Calculated properties

With HSE06, we obtain for orthorhombic dinickel silicide (-1% uniaxial strain along [010]) a N(E) within ~0.4 eV of EF of 0.259 states/eV per atom.
With PBEsol, we obtain for In6N3PAs2 (#156) (P3m1 order with 33% unlike pairs) a N(E) within ~0.4 eV of EF of 0.154 states/eV per atom.
Calculations on CsMg2Cu2As3 (#47) with PBEsol yield an atomic volume of 23 Å³ per atom.
Calculations on PuAl3 (#221) with PBEsol (remark: not the ground state) yield a θD from elastic constants of 367.0 K.